DFT results

compound & symmetry & system & theory & remark & surface energy [J/m²] \\
\hline
Zr5N2 & C2/c & (010) surface & r²SCAN & - & 2.09 \\
Hg$_{3}$SeS$_{2}$ (13$\bar{3}$) & Cc & - & r²SCAN+rVV10 & - & 0.35 \\
Ca$_{8}$Ta$_{11}$PO$_{38}$ (100) & P2 & - & r²SCAN & - & 0.93 \\
Zn$_{17}$MnW$_{18}$N$_{36}$ (10$\bar{1}$1) & P$\bar{3}$m1 & - & r²SCAN & may be polar & 2.25 \\
CuSbS (301) & Pnma & - & r²SCAN+rVV10 & - & 0.48 \\
Mg$_{2}$Al$_{2}$O$_{5}$ (501) & Ima2 & - & r²SCAN+rVV10 & perhaps lowered by a distortion & 1.68 \\
ZnMnSi$_{2}$O$_{6}$ (010) & P2$_{1}$/c & - & r²SCAN+U & perhaps lowered by a distortion & 1.31 \\
CuMg$_{2}$IrO$_{6}$ (012) & P1 & - & r²SCAN & may be polar & 1.29 \\
Sc5S7 & C2/m & (101) surface & r²SCAN & - & 0.64 \\
Nb$_{3}$Te (210) & Pm$\bar{3}$n & - & r²SCAN & - & 1.90 \\
ferric phosphate (001) & Pbca & - & r²SCAN+U & - & 0.59 \\
NaTlBi4 & Cmcm & (021) surface & r²SCAN+rVV10 & perhaps lowered by a distortion & 0.38 \\